First-principles data

[N12-SX] Be2HgS4Zn (space group P-42m, No. 111) (remark: without LO-TO splitting): highest-frequency Γ mode without LO–TO splitting = 558 1/cm
[r2SCAN] zinc sulfide (space group P3m1, No. 156), (10-10) plane strained biaxially by +2%: strain energy Es = 6.732 meV per atom, mean in-plane normal stress in the tension-positive convention = 2.713 GPa
[LDA (VWN)] AlDyMgPb2 (space group P3m1, No. 156): magnetization M = 0.93 μB/atom
[r2SCAN] ordered HgS0.75Se0.25 (space group I4/mmm, No. 139): DOS near EF (about ±0.2 eV) = 0.441 states/eV per atom
[r2SCAN] O12Si2Y5 (space group C2/m, No. 12): mass density = 4.985 g cm⁻³, nearest-neighbor distance averaged over all atoms = 2.011 Å, lattice parameter a = 12.06 Å, cell parameter along the b axis = 5.582 Å, c-axis length = 7.172 Å, ∠(a, c) of the conventional cell = 107.1 deg
[HSE12s] A15 IrTi3, (001) plane strained biaxially by +3.6%: calculated Eg = 0.00 eV [experiment: unstrained IrTi3 (A15, Pm-3n): band gap 0 eV (a metal, no gap)]
[PET-OMAD-S (machine-learned potential)] Cu2SiTe3 (space group Cmc2_1, No. 36): bulk modulus = 59 GPa
[LDA] As2BaMg2Sb2Sr3 (space group Cm, No. 8): atomic volume = 30.7 Å³ per atom